According to r2SCAN+rVV10, a gain peak (mostly the O-H stretch of OH bonded to Si; the lower in wavenumber of 2 such) in the infrared difference spectrum (after less before, reacting groups only, field normal to the surface, 20 cm-1 line width) of the step O-HfCl3* + Me2NNH2 → O-HfCl2(NHNMe2)* + HCl (earlier: HfCl4 binds at O-H and loses Cl as HCl) on SiO$_2$(101) (α-cristobalite, 4.9 single silanols/nm²) (cell covering 1.6 square nanometres) (remark: such values missed their lab check in r2SCAN+rVV10; the product may have lower forms) has a harmonic vibrational wavenumber ν̃ of 3805 cm^-1.